Relaxed structures from a DFT study of Zr(NEtMe)4 adsorbed on bare Si0.5Ge0.5(100), with buckled dimers (p(2×2))

They can include metastable forms and reference structures, such as a clean host or a free molecule. Learned potentials proposed many of the starting structures, and made any amorphous part.

A slab (C12Ge56H64N4Si56Zr), relaxed in r2SCAN+rVV10 with the first 64 atoms held:
193
Lattice="15.6507 0 0 0 15.6507 0 0 0 34" pbc="T T F"
H 3.106 1.932 5.044
H 12.511 1.949 5.015
H 0.802 1.977 5.049
H 4.72 1.985 5.044
H 7.021 1.953 5.046
H 8.6 1.961 5.017
H 10.97 1.971 5.021
H 14.876 1.952 5.017
H 0.786 5.855 5
H 3.148 5.877 5.029
H 4.722 5.863 5.037
H 7.016 5.871 5.036
H 8.607 5.855 5.006
H 10.966 5.875 5.018
H 12.543 5.861 5.042
H 14.841 5.87 5.036
H 0.775 9.786 5.017
H 3.144 9.796 5.021
H 4.685 9.774 5.015
H 7.051 9.777 5.017
H 8.627 9.803 5.049
H 10.931 9.757 5.044
H 12.545 9.81 5.044
H 14.847 9.778 5.046
H 0.782 13.68 5.006
H 3.14 13.701 5.018
H 4.718 13.687 5.042
H 7.015 13.696 5.036
H 8.612 13.68 5
H 10.973 13.703 5.029
H 12.547 13.688 5.037
H 14.841 13.697 5.036
Si 1.956 1.956 5.959
Si 5.869 1.956 5.959
Ge 9.782 1.956 5.959
Ge 13.694 1.956 5.959
Ge 1.956 5.869 5.959
Si 5.869 5.869 5.959
Ge 9.782 5.869 5.959
Si 13.694 5.869 5.959
Ge 1.956 9.782 5.959
Ge 5.869 9.782 5.959
Si 9.782 9.782 5.959
Si 13.694 9.782 5.959
Ge 1.956 13.694 5.959
Si 5.869 13.694 5.959
Ge 9.782 13.694 5.959
Si 13.694 13.694 5.959
Ge 1.956 0 7.343
Si 5.869 0 7.343
Si 9.782 0 7.343
Si 13.694 0 7.343
Si 1.956 3.913 7.343
Ge 5.869 3.913 7.343
Ge 9.782 3.913 7.343
Ge 13.694 3.913 7.343
Si 1.956 7.825 7.343
Si 5.869 7.825 7.343
Ge 9.782 7.825 7.343
Si 13.694 7.825 7.343
Ge 1.956 11.738 7.343
Ge 5.869 11.738 7.343
Si 9.782 11.738 7.343
Ge 13.694 11.738 7.343
Ge 7.828 0.015 8.729
Si 11.736 3.923 8.721
Ge 0.029 3.954 8.744
Si 3.888 3.956 8.708
Ge 0.008 7.843 8.72
Si 3.908 7.75 8.678
Si 11.759 7.767 8.681
Si 3.913 11.742 8.716
Ge 7.855 11.767 8.745
Si 11.711 11.77 8.701
Si 3.935 15.588 8.688
Si 11.732 15.568 8.669
Ge 7.828 3.989 8.792
Ge 7.796 7.811 8.763
Ge 0.001 11.8 8.786
Ge 15.625 15.633 8.761
Ge 3.943 1.927 9.97
Ge 11.757 1.9 9.98
Si 15.623 1.983 10.044
Ge 3.922 9.738 9.994
Ge 11.752 9.748 9.968
Si 7.798 1.993 10.057
Si 3.934 5.86 10.149
Si 7.809 9.801 10.059
Si 15.641 9.807 10.054
Si 11.753 13.678 10.129
Si 7.801 5.918 10.248
Ge 11.761 5.854 10.176
Ge 15.646 5.909 10.235
Ge 3.929 13.665 10.177
Ge 7.817 13.724 10.238
Si 15.619 13.73 10.23
Si 13.699 9.739 11.309
Ge 1.948 1.924 11.38
Si 5.872 1.935 11.363
Ge 9.767 1.963 11.403
Si 13.699 1.96 11.36
Ge 1.946 9.743 11.417
Si 5.874 9.791 11.351
Ge 9.773 9.789 11.399
Si 13.662 13.73 11.55
Ge 2.013 5.898 11.649
Si 5.845 5.905 11.581
Si 13.687 5.88 11.642
Si 5.858 13.69 11.646
Ge 9.84 13.683 11.638
Ge 9.775 5.941 11.666
Ge 1.93 13.717 11.654
Ge 13.675 11.63 12.746
Si 13.649 0.097 12.84
Si 13.757 3.815 12.848
Si 5.819 7.941 12.839
Si 13.652 7.952 12.829
Si 5.816 0.093 12.866
Ge 5.908 3.837 12.885
Si 5.904 11.629 12.852
Si 2.113 0.078 12.976
Ge 9.95 0.058 13.036
Ge 1.83 3.837 12.994
Ge 9.659 3.875 13.021
Si 9.908 7.961 13.006
Ge 9.698 11.633 13.006
Ge 1.838 11.657 13.035
Ge 2.04 7.926 13.056
Si 0.045 0.924 13.587
Si 11.748 2.968 13.638
Si 7.838 8.819 13.624
Si 7.85 0.952 13.651
Si 3.878 2.891 13.67
Si 3.919 10.726 13.677
Si 15.57 8.592 14.038
Si 11.776 10.927 14.003
Ge 15.474 11.031 14.325
Ge 11.841 8.498 14.375
Ge 3.993 0.589 14.489
Ge 11.894 0.692 14.513
Ge 7.748 3.245 14.538
Ge 15.545 3.198 14.461
Ge 4.055 8.44 14.503
Ge 7.699 11.102 14.461
H 13.846 6.049 14.774
H 13.426 13.003 15.275
H 11.742 13.544 15.424
H 0.48 6.265 15.741
N 12.046 11.468 15.76
C 12.504 12.874 15.841
C 13.991 6.114 15.854
N 15.407 8.244 15.853
H 10.053 12.087 16.057
H 14.019 5.09 16.233
C 15.289 6.795 16.212
H 1.252 9.722 16.214
H 13.133 6.63 16.282
H 1.838 8.052 16.296
H 10.321 10.371 16.259
C 0.997 8.711 16.533
Zr 13.668 9.861 16.495
C 10.745 11.354 16.488
H 15.38 12.471 16.55
H 12.697 13.158 16.874
H 15.453 6.726 17.291
H 11.004 8.715 17.309
H 0.852 8.715 17.616
C 15.305 12.332 17.627
H 1.571 11.334 17.785
H 11.462 7.131 17.897
N 14.433 11.176 17.901
H 1.644 13.09 17.943
N 13.006 8.59 17.962
C 10.823 11.556 17.99
H 14.828 13.234 18.041
C 11.605 8.206 18.061
C 1.061 12.204 18.2
H 11.154 12.561 18.252
H 13.828 5.965 18.447
H 9.826 11.416 18.412
H 11.493 10.841 18.465
H 14.837 8.316 18.917
C 13.785 8.06 19.079
H 11.2 8.455 19.053
C 13.646 6.561 19.339
C 14.071 11.207 19.314
H 1.059 12.113 19.287
H 13.269 10.509 19.532
H 13.728 12.211 19.597
H 12.652 6.313 19.712
H 13.49 8.576 20.006
H 14.918 10.959 19.964
H 14.366 6.263 20.103

A slab (C12Ge56H64N4Si56Zr), relaxed in r2SCAN+rVV10 with the first 64 atoms held:
193
Lattice="15.6507 0 0 0 15.6507 0 0 0 34" pbc="T T F"
H 3.106 1.932 5.044
H 12.511 1.949 5.015
H 0.802 1.977 5.049
H 4.72 1.985 5.044
H 7.021 1.953 5.046
H 8.6 1.961 5.017
H 10.97 1.971 5.021
H 14.876 1.952 5.017
H 0.786 5.855 5
H 3.148 5.877 5.029
H 4.722 5.863 5.037
H 7.016 5.871 5.036
H 8.607 5.855 5.006
H 10.966 5.875 5.018
H 12.543 5.861 5.042
H 14.841 5.87 5.036
H 0.775 9.786 5.017
H 3.144 9.796 5.021
H 4.685 9.774 5.015
H 7.051 9.777 5.017
H 8.627 9.803 5.049
H 10.931 9.757 5.044
H 12.545 9.81 5.044
H 14.847 9.778 5.046
H 0.782 13.68 5.006
H 3.14 13.701 5.018
H 4.718 13.687 5.042
H 7.015 13.696 5.036
H 8.612 13.68 5
H 10.973 13.703 5.029
H 12.547 13.688 5.037
H 14.841 13.697 5.036
Si 1.956 1.956 5.959
Si 5.869 1.956 5.959
Ge 9.782 1.956 5.959
Ge 13.694 1.956 5.959
Ge 1.956 5.869 5.959
Si 5.869 5.869 5.959
Ge 9.782 5.869 5.959
Si 13.694 5.869 5.959
Ge 1.956 9.782 5.959
Ge 5.869 9.782 5.959
Si 9.782 9.782 5.959
Si 13.694 9.782 5.959
Ge 1.956 13.694 5.959
Si 5.869 13.694 5.959
Ge 9.782 13.694 5.959
Si 13.694 13.694 5.959
Ge 1.956 0 7.343
Si 5.869 0 7.343
Si 9.782 0 7.343
Si 13.694 0 7.343
Si 1.956 3.913 7.343
Ge 5.869 3.913 7.343
Ge 9.782 3.913 7.343
Ge 13.694 3.913 7.343
Si 1.956 7.825 7.343
Si 5.869 7.825 7.343
Ge 9.782 7.825 7.343
Si 13.694 7.825 7.343
Ge 1.956 11.738 7.343
Ge 5.869 11.738 7.343
Si 9.782 11.738 7.343
Ge 13.694 11.738 7.343
Ge 7.829 0.012 8.729
Ge 0.031 3.949 8.738
Si 11.736 3.922 8.717
Si 3.889 3.953 8.707
Si 3.907 7.749 8.677
Ge 0.006 7.848 8.72
Si 11.76 7.774 8.684
Si 3.912 11.743 8.716
Ge 7.856 11.768 8.744
Si 11.71 11.773 8.702
Si 3.934 15.586 8.69
Si 11.734 15.564 8.675
Ge 7.827 3.987 8.787
Ge 7.796 7.812 8.76
Ge 0.003 11.808 8.784
Ge 15.623 15.63 8.768
Ge 3.943 1.925 9.974
Ge 11.76 1.903 9.979
Si 15.626 1.985 10.046
Ge 3.923 9.737 9.992
Ge 11.752 9.757 9.976
Si 15.641 9.82 10.05
Si 7.798 1.992 10.052
Si 3.936 5.856 10.145
Si 7.813 9.801 10.056
Si 11.757 13.673 10.142
Ge 0.002 5.904 10.221
Si 7.798 5.916 10.238
Ge 11.759 5.853 10.167
Ge 3.923 13.664 10.183
Ge 7.817 13.721 10.241
Si 15.612 13.726 10.244
Si 5.878 9.79 11.344
Si 13.703 9.772 11.312
Ge 1.949 1.924 11.387
Si 5.876 1.933 11.362
Ge 9.767 1.968 11.395
Si 13.702 1.973 11.361
Ge 1.947 9.742 11.413
Ge 9.771 9.795 11.407
Ge 2.015 5.888 11.642
Si 5.847 5.901 11.575
Ge 9.768 5.939 11.65
Si 13.695 5.871 11.616
Si 5.854 13.69 11.645
Ge 9.839 13.678 11.647
Si 13.66 13.716 11.581
Ge 1.923 13.709 11.668
Si 13.63 0.111 12.838
Si 13.743 3.829 12.849
Si 5.839 7.938 12.827
Si 13.698 7.947 12.76
Si 5.908 11.627 12.845
Ge 13.685 11.617 12.827
Si 5.801 0.09 12.869
Ge 5.892 3.834 12.88
Si 2.092 0.078 12.983
Ge 9.928 0.067 13.025
Ge 1.807 3.84 13.006
Ge 9.63 3.885 13.011
Ge 2.062 7.917 13.039
Si 9.919 7.947 12.998
Ge 1.845 11.639 13.046
Ge 9.698 11.63 13.029
Si 0.022 0.926 13.6
Si 11.721 2.99 13.613
Si 7.856 8.818 13.63
Si 7.83 0.955 13.652
Si 3.858 2.892 13.668
Si 3.933 10.711 13.667
Si 15.591 8.561 14.02
Si 11.756 10.908 14.059
Ge 11.894 8.468 14.292
Ge 15.515 10.999 14.396
Ge 3.977 0.591 14.489
Ge 11.862 0.726 14.491
Ge 7.729 3.249 14.538
Ge 15.518 3.203 14.479
Ge 4.076 8.424 14.49
Ge 7.692 11.103 14.466
H 13.164 13.607 14.71
H 13.718 6.628 15.237
H 15.344 5.911 15.322
C 14.665 6.642 15.776
N 15.273 7.995 15.754
C 13.216 13.424 15.784
N 11.906 11.247 15.876
H 11.087 13.189 15.95
H 1.895 9.701 15.998
H 14.136 12.881 15.989
H 1.546 7.181 16.067
H 10.502 9.687 16.276
C 12.003 12.681 16.285
H 13.264 14.398 16.273
H 9.827 11.322 16.361
Zr 13.703 9.74 16.466
C 0.864 7.873 16.58
C 10.709 10.712 16.583
H 14.477 6.341 16.808
H 11.438 7.612 16.891
C 1.574 9.167 16.894
H 0.43 11.838 17.064
H 11.987 12.696 17.378
H 0.571 7.39 17.517
H 2.468 8.948 17.48
H 0.935 9.828 17.478
H 10.879 10.73 17.663
C 11.942 7.518 17.85
N 13.076 8.432 17.928
N 14.342 11.065 17.924
H 15.111 13.021 17.924
H 12.27 6.473 17.954
C 15.484 11.986 17.964
H 11.213 7.715 18.645
H 14.363 7.133 18.959
H 12.551 10.772 19.003
C 13.9 8.125 19.098
H 14.717 8.849 19.143
C 13.498 11.303 19.089
H 1.617 12.448 19.076
C 0.714 11.849 19.205
H 13.286 12.376 19.202
H 1.018 10.813 19.37
H 13.974 10.97 20.019
H 0.212 12.201 20.106
C 13.158 8.106 20.434
H 12.473 7.262 20.507
H 12.587 9.023 20.586
H 13.88 8.016 21.248

The free adsorbate (C12H32N4Zr), relaxed in r2SCAN+rVV10:
49
C12H32N4Zr
Zr -0.023 -0.037 -0.036
C -0.102 -2.602 -2.121
C 1.332 -2.111 -2
N 1.453 -0.896 -1.216
C 2.806 -0.381 -1.268
H -0.526 -2.837 -1.143
H -0.736 -1.845 -2.589
H -0.146 -3.503 -2.734
H 1.734 -1.928 -3.01
H 1.96 -2.911 -1.571
H 2.898 0.538 -0.686
H 3.536 -1.099 -0.861
H 3.114 -0.157 -2.3
C 0.103 -3.53 1.76
C -0.212 -2.06 2.027
N -1.08 -1.422 1.05
C -2.426 -1.937 1.011
H 0.599 -3.647 0.795
H -0.804 -4.136 1.754
H 0.762 -3.927 2.534
H -0.641 -1.955 3.038
H 0.742 -1.505 2.06
H -2.483 -2.973 0.646
H -3.036 -1.326 0.343
H -2.895 -1.919 2.007
C 2.818 2.773 1.177
C 1.392 2.522 0.69
N 0.75 1.362 1.281
C 0.503 1.503 2.699
H 3.439 1.886 1.039
H 2.831 3.029 2.238
H 3.271 3.603 0.631
H 0.792 3.43 0.875
H 1.407 2.395 -0.404
H -0.106 0.672 3.06
H -0.042 2.434 2.923
H 1.425 1.516 3.295
C -2.335 3.103 -0.625
C -2.381 1.578 -0.567
N -1.33 0.901 -1.312
C -1.413 1.076 -2.742
H -3.119 3.536 0
H -2.483 3.468 -1.642
H -1.369 3.465 -0.269
H -3.369 1.228 -0.91
H -2.312 1.27 0.49
H -1.269 2.119 -3.055
H -2.39 0.752 -3.132
H -0.639 0.483 -3.232
